{"formula": "Nb-Rh-Zn compound Nb2Rh4Zn3", "sg": "C2/m", "case": "v(Nb)^{0}, Nb-rich", "xc": "r2SCAN meta-GGA", "remark": "ends as Zn on Nb's site beside a vacancy of Zn", "defect formation enthalpy ΔH_f [eV]": 2.4}
{"formula": "GaO3Si", "sg": "P-31m", "case": "v(Si)^{0}, Si-rich", "xc": "r2SCAN meta-GGA", "remark": "ends as Ga on Si's site beside a vacancy of Ga", "defect formation enthalpy ΔH_f [eV]": 11.4}
{"formula": "copper indium oxide Cu6InO8", "sg": "Fm-3m", "case": "v(In)^{0}, In-rich", "xc": "r2SCAN meta-GGA", "remark": "ends as Cu on In's site beside a vacancy of Cu", "defect formation enthalpy ΔH_f [eV]": 6.6}
{"formula": "Zr-Cu-Sn compound Zr5CuSn3", "sg": "P63/mcm", "case": "v(Sn)^{0}, Sn-rich", "xc": "r2SCAN meta-GGA", "remark": "ends as Cu on Sn's site beside a vacancy of Cu", "defect formation enthalpy ΔH_f [eV]": 2.5}
{"formula": "yttrium ruthenium oxide Y2Ru2O7", "sg": "Fd-3m", "case": "v(Ru)^{0}, Ru-rich", "xc": "r2SCAN meta-GGA", "remark": "ends as Y on Ru's site beside a vacancy of Y", "defect formation enthalpy ΔH_f [eV]": 3.8}
{"formula": "cobalt palladium sulfide Co8PdS8", "sg": "Fm-3m", "case": "v(Pd)^{0}, Pd-rich", "xc": "r2SCAN meta-GGA", "remark": "ends as Co on Pd's site beside a vacancy of Co", "defect formation enthalpy ΔH_f [eV]": 0.9}
{"formula": "Ca-Zn-Sn compound CaZnSn", "sg": "P63mc", "case": "v(Sn)^{0}, Sn-rich", "xc": "r2SCAN meta-GGA", "remark": "ends as Zn on Sn's site, 3.1 Å from a vacancy of Zn", "defect formation enthalpy ΔH_f [eV]": 1.7}
{"formula": "Cu2BeSiS4", "sg": "I-42m", "case": "neutral Si vacancy, Si-rich", "xc": "r2SCAN meta-GGA", "remark": "ends as Be on Si's site beside a vacancy of Be", "defect formation enthalpy ΔH_f [eV]": 2.7}
{"formula": "CuInO(PO4)", "sg": "Pnma", "case": "neutral In vacancy, In-rich", "xc": "r2SCAN meta-GGA", "remark": "ends as Cu on In's site, 3.4 Å from a vacancy of Cu", "defect formation enthalpy ΔH_f [eV]": 7.3}
{"formula": "YMg2Ni9", "sg": "R-3m", "case": "neutral Mg vacancy, Mg-rich", "xc": "r2SCAN meta-GGA", "remark": "ends as Ni on Mg's site, 4.4 Å from a vacancy of Ni", "defect formation enthalpy ΔH_f [eV]": 2.4}
{"formula": "Cu2GeS3", "sg": "Imm2", "case": "v(Ge)^{0}, Ge-rich", "xc": "r2SCAN meta-GGA", "remark": "ends as Cu on Ge's site beside a vacancy of Cu", "defect formation enthalpy ΔH_f [eV]": 1.1}
{"formula": "hexagonal AlPdY", "sg": "P-62m", "case": "v(Y)^{0}, Y-rich", "xc": "r2SCAN meta-GGA", "remark": "ends as Al on Y's site beside a vacancy of Al", "defect formation enthalpy ΔH_f [eV]": 3.0}
{"formula": "CaMgO4Si olivine", "case": "v(Ca)^{0}, Ca-rich", "xc": "r2SCAN meta-GGA", "remark": "ends as Mg on Ca's site beside a vacancy of Mg", "defect formation enthalpy ΔH_f [eV]": 11.0}
{"formula": "Cu2CdGeSeS3", "sg": "Cm", "case": "neutral Ge vacancy, Ge-rich", "xc": "r2SCAN meta-GGA", "remark": "ends as Cu on Ge's site beside a vacancy of Cu", "defect formation enthalpy ΔH_f [eV]": 2.1}
{"formula": "β-Mn-type Al2CMo3", "case": "v(Mo)^{0}, Mo-rich", "xc": "r2SCAN meta-GGA", "remark": "ends as Al on Mo's site, 4.8 Å from a vacancy of Al", "defect formation enthalpy ΔH_f [eV]": 1.1}
{"formula": "Pd3In", "sg": "Pm-3m", "case": "neutral In vacancy, In-rich", "xc": "r2SCAN meta-GGA", "remark": "ends as Pd on In's site, 4.9 Å from a vacancy of Pd", "defect formation enthalpy ΔH_f [eV]": 2.9}